Simulation summary

[DFT-r2SCAN] amorphous InGaZnO4, O atom (neighbours Ga at 1.86 Å (which has 5 O), In at 2.09 Å (5 O), In at 2.12 Å (5 O); 3.39 Å from the defect) at an O vacancy holding one H (charge -1; as H on metal; the missing O was bonded to 3 In and 1 Zn; nearest metals Zn at 1.6 Å, In at 2.0 Å, In at 2.3 Å, In at 2.5 Å and Ga at 3.6 Å) (remark: such values missed their lab check; a learned potential made the glass; metals trap two of the electrons, and in HSE06 such forms are almost never as stable as charge +1; the sign means little, as η is near 1): ¹⁷O C_Q = -3.78 MHz, ηQ = 1